DFT-PBEsol predicts that monoclinic Cu₂AlGaSeTe₃ [Cm, no. 8] has a V/N of 26 Å³/atom.
MACE-MPA-0 (machine-learned potential) gives Sn substituting for Ga in Ga6Ge5 [R-3c] (1 in 36) a substitutional energy of 0.2 eV.
DFT-r2SCAN predicts that a neutral W-on-Rh antisite (next to 10 Rh and 2 W) in WRh5 [P-62m] (36-atom cell, Rh-rich) has a defect formation enthalpy ΔHf of 0.8 eV.
TM gives the (110) facet of tetragonal FeCoZn [I4mm, no. 107] (film 10.1 angstroms in thickness) a magnetization M of 1.4 Bohr magnetons per atom.
r2SCAN+D3(BJ) gives the (110) facet of tetragonal HfS [I4₁md, no. 109] (film 17.9 angstroms in thickness) an ionization potential (IP) of 2.9 eV.
DFT-PBEsol gives the (100) facet of tetragonal RhCo₂ [P4/nmm, no. 129] (film 10.3 angstroms in thickness) an electron work function of 4.6 eV.
DFT-r2SCAN gives the (010) facet of orthorhombic Ti₂N₂O [Cmc2₁, no. 36] (film 12.0 angstroms in thickness) an ionization potential (IP) of 4.9 eV.
rMS-RPBEl predicts that the Sn(Sb) defect in cubic CoZnSb [F4̄3m, no. 216] (substituted fraction x = 1/8) has an electronic DOS in a window of about ±0.4 eV centered on the Fermi energy of 0.717 states/eV per atom.
DFT (LDA) gives the Cl(Br) defect in triclinic AuSe₆Br₂ [P1̄, no. 2] (substituted fraction x = 1/6) (remark: doubtful: the average over energy may be far from the value at the Fermi level itself, and can even change the other way) an electronic DOS in a window of about ±0.4 eV centered on the Fermi energy of 0.320 states/eV per atom.
DFT-r2SCAN gives the (001) facet of monoclinic Ta₂Nb₉ [C2/m, no. 12] (film 6.2 angstroms in thickness) a surface energy of 2.7 J m-2.
DFT (LDA) predicts that the (0001) facet of hexagonal Sc₃Ga [P6₃/mmc, no. 194] (film 9.8 angstroms in thickness) has an electronic DOS in a window of about ±0.2 eV centered on the Fermi energy of 1.654 states/eV per atom.
r2SCAN+D3(BJ) predicts that a sheet of GeP [R-3m] (1 layer) has an enthalpy of formation of 0.1 eV per atom.
DFT-r2SCAN predicts that the (110) facet of ferroelectric orthorhombic HfO₂ (film 10.9 angstroms in thickness) has a conduction band minimum below the vacuum level of 1.5 eV. Experimentally, HfO2 (phase not stated) has an electron affinity of 2.7 eV.
HISS predicts that the neutral Hᵢ defect in rhombohedral MnV₂ZrO₆ [R3, no. 146] (cell size N_atoms = 40) has a calculated highest occupied to lowest unoccupied eigenvalue gap of 1.656 eV, a total spin magnetic moment of the cell of 3 μB and a maximum atom-resolved spin moment of 4.369 μB.
DFT-r2SCAN predicts that Zn substituting for Al (next to 3 Ni) in CoNiAl6 [P-6m2] (4.17% Zn) has an electronic DOS in a window of about ±0.4 eV centered on the Fermi energy of 0.284 states/eV per atom.
DFT-r2SCAN predicts that the Pt(Mg) defect in cubic MgO₂ (12.5% Pt doping) has an a-axis length of 4.886 Å.